Q: What does PBE0 give for orthorhombic GeSi2O6 (C222)?
A: The computed band gap is 7.3 eV.